Simulation summary

With DFT-PBEsol, we obtain for NaO$_4$Pt$_3$ [Pm$\bar{3}$n, cubic] (r²SCAN geometry) a Sharvin conductance per unit area through the (001) plane of 0.271 ×10¹⁵ S/m², a Sharvin conductance per unit area through the (110) plane of 0.338 ×10¹⁵ S/m² and a Sharvin conductance per unit area through the (111) plane of 0.386 ×10¹⁵ S/m².

Calculations on an O atom (neighbours Ga at 1.88 Å (which has 4 O), Zn at 2.04 Å (3 O), In at 2.12 Å (5 O), Zn at 2.15 Å (5 O); 2.56 Å from the defect) at an O vacancy (charge 0; the missing O was bonded to 2 In and 2 Zn; nearest metals In at 1.8 Å, Zn at 2.0 Å, Zn at 2.1 Å, In at 2.4 Å and Zn at 3.2 Å) in non-crystalline In–Ga–Zn oxide with [In]:[Ga]:[Zn] = 3:1:1 (1 eV broadening applied, energy calibrant: measured ZnO peak) with r²SCAN with half a core hole (remark: not checked against measurements; a learned potential made the glass) yield an O K-edge XAS peak cross-section (1st of 2 peaks) of 1.13 Mb and a σ$_{abs}$ at O K-edge peak 2 of 2 of 1.13 Mb.

With rev-vdW-DF2, we obtain for the elementary step AlH$_2$(N(CH$_3$)$_2$)* → AlH(N(CH$_3$)$_2$)* + H* over the Al/Ni-terminated NiAl(110) slab (remark: this method puts whole depositions too far uphill) an energy of reaction with all species adsorbed separately of -0.03 eV.

Calculations on wurtzite AlN with Mg on 8.33% of the cation sites and Hf on 8.33% of the cation sites ((0001) film at +2% biaxial strain, one quasi-random Al40Mg4Hf4N48 cell) with DFT-PBEsol (remark: not checked against measurements) yield an ε$_⊥$(0) relative to c at fixed strain of 9.19 and a static dielectric constant parallel to c at constant strain, ε$_∥$^S of 12.48.